Computed values

| crystal | space group | system | method | remark | result |
|---|---|---|---|---|---|
| MnSn2 | I4/mcm | Ta substituting for Mn, 1 in 8 | PBEsol | doubtful | energy of substitution 0.11 eV |
| TiNiSi-type NiMnGe(010) | - | d_slab = 7.3 Å | LDA | - | vacuum work function 4.37 eV |
| GaPdNb6 | Pm-3, No. 200 | neutral Pd on the Ga site, 32 atoms/cell | r2SCAN | - | density of states within about 0.4 eV of the Fermi energy 1.071 states/eV per atom |
| Tl2FrCl3 | I4/mmm, No. 139 | - | DD-PBE0 | - | calculated max. energy gap near E_F 5.239 eV; calculated gap between the highest occupied and lowest unoccupied levels 5.239 eV |
| In2La6Sb | - | film with its surfaces parallel to the (10-10) planes, slab thickness of about 8 Å, indexed in the ordered cell, In atoms nearest the surface replaced with Zn | PBEsol | - | vacuum work function 2.92 eV |
| Pd2Mg5Sr(010) | Immm, No. 71 | d_slab = 8.2 Å | PBEsol | - | vacuum work function 3.33 eV |
| Na2KCsTe2 | P4mm, No. 99 | Br dopant on a Te site (site 2 of 2), 1/8 substitution | r2SCAN | - | lattice parameter a 5.178 Å; length of lattice vector c 8.741 Å; average distance from the impurity site to the 4 nearest atoms 3.016 Å; lattice volume change on a per-atom basis 2.227 % |
| ZrCo2Si2 | I4/mmm, No. 139 | - | PET-OMat-S (machine-learned potential) | - | incompressibility 174 GPa |
| AlYN2(010) | Pna2_1, No. 33 | d_slab = 7.0 Å | PBEsol | - | ionization energy 4.03 eV |
| Cr3NAs(100) | I4/mcm, No. 140 | d_slab = 5.3 Å | r2SCAN | doubtful | calculated band-gap energy 0.00 eV |
| MoMgCa2O6 | Fm-3m, No. 225 | - | HSE06 | - | calculated band-gap energy 3.44 eV |
| VRbOBr4 | C2, No. 5 | neutral H interstitial defect, 28 atoms/cell | HISS | - | calculated max. energy gap near E_F 2.250 eV; calculated gap between the highest occupied and lowest unoccupied levels 2.250 eV; M_tot per cell 1 μ_B |
| Ba2SiSe2S2 | P2_1/m, No. 11 | - | MACE-MPA-0 (machine-learned potential) | - | G_H 7.94 GPa; polycrystalline Young's modulus (Hill) 21.77 GPa; maximum zone-centre phonon frequency ω_max of the modelled cell 489.2 cm^-1; enthalpy of mixing ΔH_mix from the P21/m end members Ba2SiSe4 and Ba2SiS4 18.31 meV per atom; ν_H 0.371; polycrystalline longitudinal elastic wave velocity v_l 3.039 km/s |
| Al2CaO4(010) | P2_1/m, No. 11 | d_slab = 7.5 Å | LDA | doubtful: it includes the strain energy of another functional's geometry | surface energy γ 1.40 J/m² |
| CaB2C2(100) | I4/mcm, No. 140 | d_slab = 5.3 Å | PBEsol | - | electron affinity 3.17 eV |
| Mg3RhCu2 | - | (110) film, about 9 Å thick | HSEsol | - | calculated band-gap energy 0.00 eV |
| AlPt2Mg(110) | P4/mmm, No. 123 | d_slab = 10.2 Å | PBEsol | - | surface energy γ 1.62 J/m² |
| ErTiGe | P4/nmm | (001) surface, 7.6 Å film | optPBE-vdW | - | magnetic moment per atom 0.69 μB per atom |
| Ca4Ga8SnGe3 | I4/mmm | - | PET-MAD-S 1.6 (machine-learned potential) | - | cell volume per atom 20.5 Å³/atom |
| GaIn2P3 | Pmm2, No. 25 | - | SCAN+rVV10 | - | calculated max. energy gap near E_F 1.168 eV; calculated gap between the highest occupied and lowest unoccupied levels 1.168 eV |
| Fr2AsOF5 | I4mm | neutral As vacancy, 36-atom cell | PBEsol | - | M_tot per cell 1 μ_B; maximum local spin moment 0.183 μ_B |
| NiInO3(001) | Pnma, No. 62 | d_slab = 10.2 Å | HSE06 | - | ionization energy 6.44 eV |
| NiIr4Ru4 | I4/mmm, No. 139 | - | HSE06 | - | density of states within about 0.2 eV of the Fermi energy 0.639 states/eV per atom |
| Ru2MoSi | P4/mmm, No. 123 | neutral Mo on the Si site, 32-atom host supercell, chemical potentials taken from the elemental phases | r2SCAN | - | formation enthalpy 2.08 eV |